| Formula | Symmetry | Case | Functional | Remark | Result | measured |
|---|---|---|---|---|---|---|
| ordered ScSi0.5Ge0.5 | No. 38 | +3.38% shear, axes [010] and [001] | hybrid DFT (HSE06) | without LO-TO splitting | highest optical phonon frequency at Γ 339 cm^-1 | - |
| Ni3Cu2Pt | No. 12 | - | PBEsol+DMFT | - | maximum long-time d-shell magnetic moment in the paramagnetic phase 0.376 μB; largest instantaneous d-shell magnetic moment 1.031 μB; mass enhancement factor 2.220 | - |
| BaInGa3 | No. 119 | - | PET-MAD-S 1.6 (machine-learned potential) | - | Hill shear modulus 28.60 GPa; Young's modulus E in the Hill approximation 71.18 GPa; single-crystal elastic constant C11 71.58 GPa; single-crystal elastic constant C12 34.61 GPa; single-crystal elastic constant C13 30.14 GPa; single-crystal elastic constant C33 85.42 GPa | - |
| Mg2Y2Cu2As3P | No. 8 | - | DFT (PBEsol) | - | volume per atom 20 Å3/atom | - |
| SrLaZr2O6 | No. 121 | - | DFT (r2SCAN) | - | DOS within ~0.2 eV of EF 0.367 states/eV per atom | - |
| ZnSe | No. 160 | (0001) biaxial strain, ε = +2% | hybrid DFT (HSE06) | - | computed E_gap 2.2 eV | unstrained ZnSe (zincblende, F-43m): band gap = 2.67 eV |
| CsAg2Cl2I | No. 11 | - | DFT (PBEsol) | - | ε(0) 7 | - |
| PtPd3 | No. 25 | - | DFT-LDA | - | DOS within ~0.2 eV of EF 2.124 states/eV per atom; average vF 2.289 10⁵ m/s | - |
| ordered Sc0.75Ga0.25N | No. 65 | - | DFT (PBEsol) | - | volume per atom 11 Å3/atom | - |
| Fe3GaSi2 | No. 191 | (0001) biaxial strain, ε = +0.8% | hybrid DFT (HSE06) | - | computed E_gap 0.0 eV | - |
| RbNiBiF6 | No. 143 | - | r2SCAN+rVV10 | doubtful: it relaxed to a cell whose proportions differ from the given one's by over 8% | volume per atom 15 Å3/atom | - |
| CdTl4Sb4S | R3m | - | PET-MAD-S 1.6 (machine-learned potential) | - | wavenumber of the lowest-lying optical phonon at the Brillouin zone centre (negative if imaginary) 17.98 cm^-1 | - |